Calculated properties

V6AlSn (space group P3, trigonal) | HSE06 (remark: doubtful: it includes the strain energy of another functional's geometry) | ΔE relative to the Pm-3 configuration: -42.03 meV per atom
ordered Cr3Sn0.5Si0.5 (space group P3, trigonal) | LDA (remark: doubtful: it includes the strain energy of another functional's geometry) | ΔE relative to the Pm-3 configuration: -10.21 meV per atom
TiZr6Bi (space group P3) | HSEsol (remark: doubtful: it includes the strain energy of another functional's geometry) | ΔE relative to the Pm-3 configuration: 0.497 meV per atom
RbRaF6 (space group P-3, trigonal) | HSE06 (remark: doubtful: it includes the strain energy of another functional's geometry) | ΔE relative to the Pm-3 configuration: -164.7 meV per atom
Ti6PdSn (space group P-3) | optB88-vdW (remark: doubtful: it includes the strain energy of another functional's geometry) | ΔE relative to the Pm-3 configuration: -26.23 meV per atom